DFT results

Task: estimate the GGA-PBEsol result for PdAu3Cu4Sn4 (I4mm).
Answer: mixing energy relative to PdCuSn and AuCuSn in the P4/nmm structure 1.408 meV per atom

Task: estimate the LDA result for a (101) slab of AuZr4Ge (No. 124) (8.4 Å film).
Answer: work function φ 3.42 eV

Q: What does TM give for Ni2Co3Fe2 (No. 12)?
A: The electronic DOS in a window of about ±0.2 eV centered on the Fermi energy is 0.871 states/eV per atom, the near-EF spin polarization is -65.04 % and the largest local spin magnetic moment μ_spin is 2.721 Bohr magnetons.

Task: estimate the AM05 result for the (010) surface of Hg2Zn3S2Te3 (Imm2) (6.4 Å film) (remark: doubtful: it includes the strain energy of another functional's geometry).
Answer: surface energy 0.29 J m-2

Task: estimate the SevenNet-0 (machine-learned potential) result for mercury-site gallium (site 1 of 2) in Zn2Hg2Cd3S7 (No. 8) (1 in 6).
Answer: energy of substitution -1.48 eV

Task: estimate the HSE result for a neutral nickel-on-germanium antisite defect in Sn2NiSrGe (No. 107) (25-atom cell).
Answer: electronic DOS in a window of about ±0.4 eV centered on the Fermi energy 0.325 states/eV per atom

Q: What does r²SCAN give for a (110) thin film of Pd2Pt4Nb (about 11 Å thick (on the ordered crystal's own axes), with Zn for the outermost Pd)?
A: The work function φ is 5.02 eV.

Task: estimate the GGA-PBEsol result for a neutral strontium interstitial in Pd6Ca8Sr (No. 148) (30-atom cell).
Answer: electronic DOS in a window of about ±0.4 eV centered on the Fermi energy 0.448 states/eV per atom

Task: estimate the TM result for germanium-site rhodium in ZnCu2GeTe4 (No. 121) (1 in 5).
Answer: calculated E_LUMO − E_HOMO 0.000 eV

Q: What does MS0 give for ordered KHf0.25Ti0.75S2 (No. 166) (remark: doubtful: it includes the strain energy of another functional's geometry)?
A: The mixing energy relative to KHfS2 and KTiS2 in the R-3m structure is -7.073 meV per atom.

Q: What does SOGGA give for Ag4Te11SI4 (No. 1) (middle pair) (remark: doubtful: it includes the strain energy of another functional's geometry)?
A: The pair interaction energy (negative = attractive) is -0.039 eV.

Task: estimate the HSE result for a neutral lanthanum-on-indium antisite defect in In2La6O (No. 225) (36-atom cell).
Answer: electronic DOS in a window of about ±0.4 eV centered on the Fermi energy 0.818 states/eV per atom